Calculated properties

Crystal & System & Functional & Remark & Result \\
\hline
H atom transfer from adsorbed CHNH$_2$ to the Si-terminated (112) surface of tetragonal WSi$_2$, leaving CHNH* & - & harmonic transition-state theory on RPBE//rev-vdW-DF2 & the surface itself rearranges & log10 of the forward rate coefficient in s⁻¹ at 200 °C 7.1; log10 of the forward rate coefficient in s⁻¹ at 300 °C 8.3; log10 of the forward rate coefficient in s⁻¹ at 400 °C 9.1 \\
surface reaction between MoCl$_4$* and BH$_2$* giving MoCl$_3$* and BH$_2$Cl* on molybdenum (321) & - & harmonic transition-state theory on optB88-vdW//rev-vdW-DF2 & the same calculation in rev-vdW-DF2 missed its lab check on barriers; the barrier may be too low, as DFT didn't follow the whole path; a much lower path may exist; only an estimate, as no saddle converged; a reactant or product has no intact minimum & 200 °C forward rate constant per site at unit coverages, log10(k/s⁻¹) -8.6; 300 °C forward rate constant per site at unit coverages, log10(k/s⁻¹) -4.9; 400 °C forward rate constant per site at unit coverages, log10(k/s⁻¹) -2.3 \\
the reaction SiI3N(C(CH3)(NCH(CH3)2))(CH(CH3)2)* → iPr-amd* + SiI3* on Si-terminated CoSi2(111) & iPr-amd: N,N'-diisopropylacetamidinate & harmonic transition-state theory on optB88-vdW//rev-vdW-DF2 & the same calculation in rev-vdW-DF2 missed its lab check on barriers; a lower, chelated state may have been missed & log10 of the forward rate coefficient in s⁻¹ at 200 °C -8.8; log10 of the forward rate coefficient in s⁻¹ at 300 °C -5.1; log10 of the forward rate coefficient in s⁻¹ at 400 °C -2.5 \\
the reaction AlCl2I* → AlCl2* + I* on Al/Sc-terminated Al3Sc(111) & - & harmonic transition-state theory on rev-vdW-DF2 & this method missed its lab check on barriers & log10 of the forward rate coefficient in s⁻¹ at 200 °C 11.7; log10 of the forward rate coefficient in s⁻¹ at 300 °C 11.9; log10 of the forward rate coefficient in s⁻¹ at 400 °C 12.0; base-10 logarithm of the per-site reverse rate constant in s⁻¹ at 300 °C and unit coverages 10.4; log10 of the reaction probability per gas-surface collision at 300 °C 0.0 \\
the reaction Ti(N(CH3)2)2* → Ti(CH3NCH2)(N(CH3)2)* + H* on Si-terminated C49-TiSi2(021) (axes a < c < b) & - & harmonic transition-state theory on r2SCAN+rVV10//rev-vdW-DF2 & the same calculation in rev-vdW-DF2 missed its lab check on barriers; the barrier may be too low, as DFT didn't follow the whole path & log10 of the forward rate coefficient in s⁻¹ at 200 °C 3.8; log10 of the forward rate coefficient in s⁻¹ at 300 °C 5.2; log10 of the forward rate coefficient in s⁻¹ at 400 °C 6.2; base-10 logarithm of the per-site reverse rate constant in s⁻¹ at 300 °C and unit coverages 3.8 \\
loss of one H atom from adsorbed CH$_2$NH$_2$ to the surface, forming CHNH$_2$* and H*, on Al-terminated Al$_3$Ti(110) & - & harmonic transition-state theory on r2SCAN+rVV10//rev-vdW-DF2 & the same calculation in rev-vdW-DF2 missed its lab check on barriers & log10 of the forward rate coefficient in s⁻¹ at 200 °C 3.3; log10 of the forward rate coefficient in s⁻¹ at 300 °C 4.9; log10 of the forward rate coefficient in s⁻¹ at 400 °C 6.1; base-10 logarithm of the per-site reverse rate constant in s⁻¹ at 300 °C and unit coverages 10.6 \\
elementary step CH$_2$C(C)C(CHC)CHCHCC* + * → CCHCCHCHCC* + CH$_2$CC* on Ru(10-11) & - & harmonic transition-state theory on optB88-vdW//rev-vdW-DF2 & the same calculation in rev-vdW-DF2 missed its lab check on barriers & log10 of the forward rate coefficient in s⁻¹ at 200 °C 3.7; log10 of the forward rate coefficient in s⁻¹ at 300 °C 5.2; log10 of the forward rate coefficient in s⁻¹ at 400 °C 6.3; base-10 logarithm of the per-site reverse rate constant in s⁻¹ at 300 °C and unit coverages 0.9 \\
loss of one H atom from adsorbed CH$_3$C(CH)OH to the Pt(111) surface, leaving CH$_2$C(CH)OH* and H* & - & harmonic transition-state theory on RPBE//rev-vdW-DF2 & - & log10 of the forward rate coefficient in s⁻¹ at 200 °C 2.6; log10 of the forward rate coefficient in s⁻¹ at 300 °C 4.4; log10 of the forward rate coefficient in s⁻¹ at 400 °C 5.7; base-10 logarithm of the per-site reverse rate constant in s⁻¹ at 300 °C and unit coverages 5.2 \\
bond scission in adsorbed SiHI yielding SiI* + H* on the Ni/Si termination of NiSi(010) (Miller indices for b < a < c) & - & harmonic transition-state theory on RPBE//rev-vdW-DF2 & - & log10 of the forward rate coefficient in s⁻¹ at 200 °C 11.2; log10 of the forward rate coefficient in s⁻¹ at 300 °C 11.6; log10 of the forward rate coefficient in s⁻¹ at 400 °C 11.9; base-10 logarithm of the per-site reverse rate constant in s⁻¹ at 300 °C and unit coverages 7.6 \\
reaction C2H5* → CH3CH* + H* on Si-terminated ZrSi2(021) (axes c < a < b) & - & harmonic transition-state theory on rev-vdW-DF2 & this method missed its lab check on barriers & log10 of the forward rate coefficient in s⁻¹ at 200 °C 3.2; log10 of the forward rate coefficient in s⁻¹ at 300 °C 4.9; log10 of the forward rate coefficient in s⁻¹ at 400 °C 6.1; base-10 logarithm of the per-site reverse rate constant in s⁻¹ at 300 °C and unit coverages 6.9 \\
loss of one H atom from adsorbed NH$_2$NH to the Cu(111) surface, leaving NH$_2$N* and H* & - & harmonic transition-state theory on RPBE//rev-vdW-DF2 & - & log10 of the forward rate coefficient in s⁻¹ at 200 °C 1.4; log10 of the forward rate coefficient in s⁻¹ at 300 °C 3.7; log10 of the forward rate coefficient in s⁻¹ at 400 °C 5.3; base-10 logarithm of the per-site reverse rate constant in s⁻¹ at 300 °C and unit coverages 5.6 \\
the reaction Sc(acac)2* + H* → Sc(acac)* + Hacac* on Sc/Si-terminated ScSi(010) (axes c < a < b) & Hacac: acetylacetone (enol), acac: acetylacetonate & harmonic transition-state theory on r2SCAN+rVV10//rev-vdW-DF2 & the same calculation in rev-vdW-DF2 missed its lab check on barriers; the program warned about an electronic state; the saddle is only one stage's, and another may be higher; DFT didn't follow the whole path & 200 °C forward rate constant per site at unit coverages, log10(k/s⁻¹) -22.4; 300 °C forward rate constant per site at unit coverages, log10(k/s⁻¹) -16.2; 400 °C forward rate constant per site at unit coverages, log10(k/s⁻¹) -11.7; base-10 logarithm of the per-site reverse rate constant in s⁻¹ at 300 °C and unit coverages 7.9 \\
reaction AlH3(N(CH3)3)* → AlH2(N(CH3)3)* + H* on Al-terminated RuAl(100) precovered with 22.3 Ru per nm² & supercell area of 1.07 nm² & harmonic transition-state theory on rev-vdW-DF2 & this method missed its lab check on clean surfaces' barriers; a bond is so stretched that an adsorbate may be little more than its pieces; the program warned about an electronic state; a pose with a barely broken bond is lower; an adsorbed state may be short-lived; it may split as it lands; the layer is metastable; may be too fast, as any rise to the separated fragments isn't counted & log10 of the forward rate coefficient in s⁻¹ at 200 °C 12.2; log10 of the forward rate coefficient in s⁻¹ at 300 °C 12.3; log10 of the forward rate coefficient in s⁻¹ at 400 °C 12.5 \\
Al–H bond cleavage AlH* → Al* + H* on the Al/Co-terminated (110) face of CoAl & - & harmonic transition-state theory on RPBE//rev-vdW-DF2 & - & log10 of the forward rate coefficient in s⁻¹ at 200 °C 10.3; log10 of the forward rate coefficient in s⁻¹ at 300 °C 10.8; log10 of the forward rate coefficient in s⁻¹ at 400 °C 11.2; base-10 logarithm of the per-site reverse rate constant in s⁻¹ at 300 °C and unit coverages 10.2 \\
SiH$_2$OC(CF$_3$)(CHC(CF$_3$)(O))* → hfac* + SiH$_2$* on Rh(211) & hfac: hexafluoroacetylacetonate & harmonic transition-state theory on RPBE//rev-vdW-DF2 & further bonds break past the saddle & log10 of the forward rate coefficient in s⁻¹ at 200 °C 11.9; log10 of the forward rate coefficient in s⁻¹ at 300 °C 12.0; log10 of the forward rate coefficient in s⁻¹ at 400 °C 12.1; base-10 logarithm of the per-site reverse rate constant in s⁻¹ at 300 °C and unit coverages 6.5 \\
breakdown of IrCl(CO)$_2$ already adsorbed on Al/Ir-terminated IrAl(110) into IrCl(CO)* and CO* & - & harmonic transition-state theory on r2SCAN+rVV10//rev-vdW-DF2 & the same calculation in rev-vdW-DF2 missed its lab check on barriers; the barrier may be too low, as DFT didn't follow the whole path & log10 of the forward rate coefficient in s⁻¹ at 200 °C 11.8; log10 of the forward rate coefficient in s⁻¹ at 300 °C 11.9; log10 of the forward rate coefficient in s⁻¹ at 400 °C 12.0; base-10 logarithm of the per-site reverse rate constant in s⁻¹ at 300 °C and unit coverages 5.1 \\
loss of one H atom from adsorbed CH$_2$CHCH$_2$ to the Ir(211) surface, leaving CH$_2$CCH$_2$* and H* & - & harmonic transition-state theory on RPBE//rev-vdW-DF2 & - & log10 of the forward rate coefficient in s⁻¹ at 200 °C 5.0; log10 of the forward rate coefficient in s⁻¹ at 300 °C 6.3; log10 of the forward rate coefficient in s⁻¹ at 400 °C 7.3; base-10 logarithm of the per-site reverse rate constant in s⁻¹ at 300 °C and unit coverages 7.9 \\
loss of one Cl atom from adsorbed SiHCl to the surface, forming SiH* and Cl*, on Si-terminated Mo$_5$Si$_3$(110) & - & harmonic transition-state theory on r2SCAN+rVV10//rev-vdW-DF2 & the same calculation in rev-vdW-DF2 missed its lab check on barriers & log10 of the forward rate coefficient in s⁻¹ at 200 °C 3.4; log10 of the forward rate coefficient in s⁻¹ at 300 °C 5.0; log10 of the forward rate coefficient in s⁻¹ at 400 °C 6.1; base-10 logarithm of the per-site reverse rate constant in s⁻¹ at 300 °C and unit coverages 1.7 \\
reaction SiI* → I* + Si* on Ru/Si-terminated CsCl-type RuSi(110) & - & harmonic transition-state theory on RPBE//rev-vdW-DF2 & - & log10 of the forward rate coefficient in s⁻¹ at 200 °C 5.8; log10 of the forward rate coefficient in s⁻¹ at 300 °C 7.0; log10 of the forward rate coefficient in s⁻¹ at 400 °C 7.8; base-10 logarithm of the per-site reverse rate constant in s⁻¹ at 300 °C and unit coverages 9.0 \\
the reaction MoOCl4* → MoCl4* + O* on Mo/N-terminated β-Mo2N(001) & - & harmonic transition-state theory on optB88-vdW//rev-vdW-DF2 & the same calculation in rev-vdW-DF2 missed its lab check on barriers; it probably has a faster way to split & log10 of the forward rate coefficient in s⁻¹ at 200 °C -1.6; log10 of the forward rate coefficient in s⁻¹ at 300 °C 1.0; log10 of the forward rate coefficient in s⁻¹ at 400 °C 2.8; base-10 logarithm of the per-site reverse rate constant in s⁻¹ at 300 °C and unit coverages -2.5; log10 of the reaction probability per gas-surface collision at 300 °C 0.0 \\
decomposition of surface-bound Mo(PF$_3$) to Mo* and PF$_3$* on Si-terminated tetragonal MoSi$_2$ (112) & - & harmonic transition-state theory on RPBE//rev-vdW-DF2 & - & log10 of the forward rate coefficient in s⁻¹ at 200 °C -2.8; log10 of the forward rate coefficient in s⁻¹ at 300 °C 0.0; log10 of the forward rate coefficient in s⁻¹ at 400 °C 1.9; base-10 logarithm of the per-site reverse rate constant in s⁻¹ at 300 °C and unit coverages 13.1 \\
the reaction AlH2F* → AlHF* + H* on W(110) & - & harmonic transition-state theory on r2SCAN+rVV10//rev-vdW-DF2 & the same calculation in rev-vdW-DF2 missed its lab check on barriers; no saddle, as the path falls straight to the products & log10 of the forward rate coefficient in s⁻¹ at 200 °C 13.0; log10 of the forward rate coefficient in s⁻¹ at 300 °C 13.1; log10 of the forward rate coefficient in s⁻¹ at 400 °C 13.1; base-10 logarithm of the per-site reverse rate constant in s⁻¹ at 300 °C and unit coverages 11.2; log10 of the reaction probability per gas-surface collision at 300 °C 0.0 \\
the reaction P2* → 2 P* on Al-terminated θ-CuAl2(001) & - & harmonic transition-state theory on rev-vdW-DF2 & this method missed its lab check on barriers; the surface itself rearranges & log10 of the forward rate coefficient in s⁻¹ at 200 °C 11.2; log10 of the forward rate coefficient in s⁻¹ at 300 °C 11.5; log10 of the forward rate coefficient in s⁻¹ at 400 °C 11.6 \\
SiCl$_2$F$_2$_ad → SiClF$_2$_ad + Cl_ad on δ-Ni$_2$Si (100) (Ni-terminated, axes b < a < c) & - & harmonic transition-state theory on optB88-vdW//rev-vdW-DF2 & the same calculation in rev-vdW-DF2 missed its lab check on barriers & log10 of the forward rate coefficient in s⁻¹ at 200 °C 9.3; log10 of the forward rate coefficient in s⁻¹ at 300 °C 9.8; log10 of the forward rate coefficient in s⁻¹ at 400 °C 10.2; base-10 logarithm of the per-site reverse rate constant in s⁻¹ at 300 °C and unit coverages 0.1; log10 of the reaction probability per gas-surface collision at 300 °C -0.6 \\
reaction AlCpI2* → AlI2* + (Cp)* on Al/Ni-terminated NiAl(110) & - & harmonic transition-state theory on optB88-vdW//rev-vdW-DF2 & the same calculation in rev-vdW-DF2 missed its lab check on barriers & log10 of the forward rate coefficient in s⁻¹ at 200 °C 7.1; log10 of the forward rate coefficient in s⁻¹ at 300 °C 7.8; log10 of the forward rate coefficient in s⁻¹ at 400 °C 8.3; base-10 logarithm of the per-site reverse rate constant in s⁻¹ at 300 °C and unit coverages 10.1; log10 of the reaction probability per gas-surface collision at 300 °C 0.0 \\
reaction Co(iPr-amd)* → Co* + iPr-amd* on Co/Si-terminated CoSi(100) & iPr-amd: N,N'-diisopropylacetamidinate & harmonic transition-state theory on rev-vdW-DF2 & this method missed its lab check on barriers; DFT didn't follow the whole path & log10 of the forward rate coefficient in s⁻¹ at 200 °C -1.2; log10 of the forward rate coefficient in s⁻¹ at 300 °C 1.4; log10 of the forward rate coefficient in s⁻¹ at 400 °C 3.2; base-10 logarithm of the per-site reverse rate constant in s⁻¹ at 300 °C and unit coverages 4.1 \\
the reaction AlH2* → AlH* + H* on Al-terminated Al3Ta(110) & - & harmonic transition-state theory on rev-vdW-DF2 & this method missed its lab check on barriers; the saddle has no imaginary mode on a rigid slab & log10 of the forward rate coefficient in s⁻¹ at 200 °C 6.8; log10 of the forward rate coefficient in s⁻¹ at 300 °C 7.9; log10 of the forward rate coefficient in s⁻¹ at 400 °C 8.8 \\
decomposition CH$_3$C(CH)O* → CH$_3$C(C)O* + H* over MnP-structured RhSi (011), Si termination, axes b < a < c & - & harmonic transition-state theory on r2SCAN+rVV10//rev-vdW-DF2 & the same calculation in rev-vdW-DF2 missed its lab check on barriers & log10 of the forward rate coefficient in s⁻¹ at 200 °C -0.8; log10 of the forward rate coefficient in s⁻¹ at 300 °C 1.7; log10 of the forward rate coefficient in s⁻¹ at 400 °C 3.4; base-10 logarithm of the per-site reverse rate constant in s⁻¹ at 300 °C and unit coverages 7.8 \\
SiCl$_2$I* → SiCl$_2$* + I* on Si-terminated TiSi(210) (b < c < a) & - & harmonic transition-state theory on optB88-vdW//rev-vdW-DF2 & the same calculation in rev-vdW-DF2 missed its lab check on barriers & log10 of the forward rate coefficient in s⁻¹ at 200 °C 12.1; log10 of the forward rate coefficient in s⁻¹ at 300 °C 12.1; log10 of the forward rate coefficient in s⁻¹ at 400 °C 12.2; base-10 logarithm of the per-site reverse rate constant in s⁻¹ at 300 °C and unit coverages 11.7 \\
elementary step *PtCl₂(CO)₂ + *SiI₃ → *PtCl(CO)₂ + *SiClI₃ on the Si-terminated (011) surface of PtSi (b < a < c setting) & - & harmonic transition-state theory on r2SCAN+rVV10//rev-vdW-DF2 & the same calculation in rev-vdW-DF2 missed its lab check on barriers; a pose with a barely broken bond is lower; the path may rise further; only an estimate, as no saddle converged & 200 °C forward rate constant per site at unit coverages, log10(k/s⁻¹) 8.9; 300 °C forward rate constant per site at unit coverages, log10(k/s⁻¹) 9.7; 400 °C forward rate constant per site at unit coverages, log10(k/s⁻¹) 10.2 \\
the reaction Ta(NH2)(HF)F* → Ta(NH2)F* + HF* on N-terminated ε-TaN(10-11) & - & harmonic transition-state theory on RPBE//rev-vdW-DF2 & freeing the products takes more than this barrier; a reactant or product has no intact minimum & log10 of the forward rate coefficient in s⁻¹ at 200 °C 13.0; log10 of the forward rate coefficient in s⁻¹ at 300 °C 13.1; log10 of the forward rate coefficient in s⁻¹ at 400 °C 13.0 \\
breakdown of Ti(CH$_2$)Cl$_3$ already adsorbed on N/Ti-terminated TiN(100) into TiCl$_3$* and CH$_2$* & - & harmonic transition-state theory on optB88-vdW//rev-vdW-DF2 & the same calculation in rev-vdW-DF2 missed its lab check on barriers; an earlier saddle may be higher & log10 of the forward rate coefficient in s⁻¹ at 200 °C -8.9; log10 of the forward rate coefficient in s⁻¹ at 300 °C -5.1; log10 of the forward rate coefficient in s⁻¹ at 400 °C -2.4; base-10 logarithm of the per-site reverse rate constant in s⁻¹ at 300 °C and unit coverages 8.2 \\